Within HSE06 hybrid DFT, MoTiGe2Si2 [F222] is found to have a volume of 14 Å³ per atom.
Within r2SCAN meta-GGA, AgFeS2 (silver iron sulfide) [I-42d] is found to have a largest spin moment on one atom of 3.473 μB.
Within r2SCAN meta-GGA, the Nb-W-Mo compound NbW6Mo [P4/mmm] is found to have a density of states within about 0.4 eV of the Fermi level of 0.395 states/eV per atom.
Nb4Ta3C3N4 [P3m1] was studied in DFT-LDA, where its density of states within about 0.4 eV of the Fermi level equals 0.459 states/eV per atom.
Within DFT (PBEsol), a (10-10) slab of Hf-Ni-Ga compound HfNiGa [P-62m] (11.8 Å film) is found to have a density of states within about 0.2 eV of the Fermi level of 0.582 states/eV per atom.
Within r2SCAN meta-GGA, a (010) slab of Sc-Ni-Zn compound Sc6NiZn5 [Cmmm] (20.8 Å film) is found to have a density of states within about 0.2 eV of the Fermi level of 0.703 states/eV per atom.
A (110) slab of Y-Ru-Ni compound Y4RuNi3 [P4/mmm] (9.5 Å film) was studied in SOGGA (remark: doubtful: it includes the strain energy of another functional's geometry), where its surface energy equals 1.4 J/m².
Within HSE06 hybrid DFT, a substitutional N impurity at the O site in a sheet of TeO3 (1 in 24) (remark: doubtful: it includes the strain energy of another functional's geometry) is found to have a substitution energy of 4.5 eV.
Within LMBJ, AlB2P2Sb [P3m1] is found to have a calculated band gap of 0.9 eV.
Within r2SCAN+D3(BJ), a 2D sheet of InRhF6 (indium rhodium fluoride) [C2/m] (1 layer) is found to have a hole mass (harmonic mean over directions) of 4.976 m_e.
Within HSE06 hybrid DFT, a 2D sheet of NbOBr2 is found to have a calculated widest gap near the Fermi level of 1.950 eV and a calculated gap between filled and empty levels of 1.950 eV.
A neutral Sb-on-Sc antisite (site 1 of 2) in a sheet of Sc2Bi2Sb2Te9 (30-atom cell, from the pure elements) was studied in r2SCAN+rVV10+SOC (remark: doubtful: it includes the strain energy of another functional's geometry), where its defect formation energy equals 3.3 eV.
A neutral Sn vacancy (site 2 of 2) in a sheet of HfNbSn2S8 (hafnium niobium tin sulfide) (36-atom cell) was studied in r2SCAN meta-GGA, where its height between the outermost atoms equals 3.372 Å, its mean outward shift of the defect site's first shell of neighbours equals 0.142 Å and its largest shift of a host atom equals 0.470 Å.
Within r2SCAN+SOC, a neutral N interstitial in Sc6Ga2O [Fm-3m] (36-atom cell) is found to have a density of states within about 0.4 eV of the Fermi level of 0.866 states/eV per atom.
A (101) slab of Hg2SiS4 [I-42m] (15.1 Å film) was studied in HSE06 hybrid DFT, where its mean distance to the nearest neighbour equals 2.221 Å, its distance between the film's outermost nuclei equals 13.77 Å and its shortest distance between two atoms equals 2.101 Å.
Within HSE06 hybrid DFT, the Ca-Y-Ag-Al compound CaYAgAl [F-43m] is found to have a density of states within about 0.4 eV of the Fermi level of 0.433 states/eV per atom.